First-principles data

- Tl2Cu2SnSe4 (space group Fmm2): HSE06 hybrid DFT calculated Eg^dir 0.942 eV
- ordered In₀.₆Al₀.₄As₀.₈Sb₀.₂ (space group No. 44), (100)-oriented surface, 8.5 Å thick film: HISS calculated Eg^dir 1.933 eV
- CsZnI₃ (space group No. 12): HSE06 hybrid DFT calculated Eg^dir 4.189 eV, mh* (harmonic average over directions) 0.766 m_0
- Rb2PdP2 (space group Cmcm), (100) surface, 6.5 Å film: HSE06 hybrid DFT calculated Eg^dir 1.043 eV